PET-MAD-S 1.6 (machine-learned potential) gives cubic Sn3Ge4C [No. 215] an E_mix (ref. Sn3C5 and Sn3Ge5, both P-43m) of 144.8 meV per atom.